| formula | symmetry | system | method | remark | result | experiment |
|---|---|---|---|---|---|---|
| gaseous MoCl2(PMe3) | - | name: dichloro(trimethylphosphine)molybdenum | ωB97M-V without VV10//ωB97X-D3(BJ) | not checked against measurements | mean electronic polarisability at zero frequency 19.8 Å³ | - |
| 2H-MoTe₂ | P6₃/mmc | Cᵢ | G0W0 from r2SCAN + r2SCAN+rVV10 relaxation energies | a lower state may be missing; a charge may not be stable; not converged with the cell's size; not checked against measurements | double donor level (+2/+1) above Ev 0.20 eV; donor level (+1/0) above Ev 0.22 eV | - |
| Ti-site-substituted TiO₂ of α-PbO₂ type containing 3 Ge per 8-formula-unit cell | - | one quasi-random realization, no residual stress | r2SCAN+rVV10 | this method missed its lab check; these methods wrongly put other TiO2 phases below rutile; the α-PbO2-type cell's phonons weren't tested | energy difference ΔE relative to the rutile structure -7.8 meV per formula unit | - |
| MgO | Fm-3m | Y on Mg's site, in the growth that favours it most, with chemical potentials relative to the elements of -0.77 eV for Y and 0 eV for Mg | r2SCAN with HSE06 band edges | not checked against measurements | E_form at the VBM (q = +1) -2.91 eV; formation energy with the Fermi level at midgap 0.36 eV | - |
| (CH₃)₃CN adsorbed on the W(110) surface | - | - | rev-vdW-DF2 | this method missed its lab check | E_form (ref. CH₄(g), NH₃(g), H₂(g)) 0.54 eV | - |
| peroxide center from intrinsic hole trapping (q = +2) in low-density amorphous InGaZnO₄ at 5.24 g/cc | - | on atoms within a few Å of an O site at the VBM, initial O–In bond lengths 2.06, 2.08 and 2.09 Å, EF at the CBM, relative to the pristine film | HSE06 (relaxed in HSE06) | a learned potential made the glass; not checked against measurements, and a related check on crystals missed; one site in one model; includes a lasting rearrangement of the glass | energy of formation for charge state +2 3.25 eV | - |
| CsCl-type LuCd | Pm3̄m | - | RPBE | - | lattice parameter a 3.722 Å | a = 3.64 Å (CsCl type, 298 K) |
| In-Ga-O in the amorphous phase (In:Ga at. ratio 1:1) | - | O atom (bonded to 1 In and 2 Ga; 2.82 Å from the defect) at an O vacancy holding one H (charge +1; as H on metal; the missing O was bonded to 2 In and 1 Ga; nearest metals In at 1.8 Å, In at 2.0 Å, Ga at 2.8 Å, In at 3.6 Å and Ga at 3.7 Å) | LAK on r2SCAN geometries | such values missed their lab check; a learned potential made the glass; includes a lasting rearrangement of the glass | ¹⁷O quadrupolar coupling constant C_Q 5.61 MHz | - |
| thermal ALD of iridium films on Ir(111) from IrCl(CO)₃, with H₂O as the second reactant | - | doses: 10 Pa for 2 s then 100 Pa for 10 s, with 5 s purges | a mean-field microkinetic model on optB88-vdW//rev-vdW-DF2 (worse than guessing on published processes) | this model missed its lab check; the model has no sink for the precursor's carbon, so any that stays limits growth; unlimited, CVD-like growth from an endless supply of gas | net Ir atom uptake per ALD cycle at 300 °C 41 atoms/nm²; net Ir atom uptake per ALD cycle at 400 °C 2000 atoms/nm² | - |
| free-standing ZrO₂ slab (parent phase: polar orthorhombic Pca21, orientation: (001), cation layers: 6) | - | polar axis [001], 2 NH₃ added to each side of the 27 Å² surface cell, positive and negative refer to the as-cut polarization | LDA on r2SCAN+rVV10 geometries | not checked against measurements; the film left that phase as it relaxed, and what it became depends on the search; rough, as the bare film leaves this phase | average adsorption energy E_ads per NH₃ molecule, referenced to the clean slab (negative if favourable) -1.547 eV | - |
| reaction Rh(Me-amd)(CO)2* + H* → Rh(CO)2* + HMe-amd* on Rh(111) | - | HMe-amd: N,N'-dimethylacetamidine, Me-amd: N,N'-dimethylacetamidinate | r2SCAN+rVV10//rev-vdW-DF2 | the same calculation in rev-vdW-DF2 missed its lab check; DFT didn't follow the whole path; the slab's lower magnetic state isn't used | ΔE‡ from the separately adsorbed reactants 0.99 eV | - |
| h-BN | - | W_B | HSE | - | most positive stable charge 2 e | - |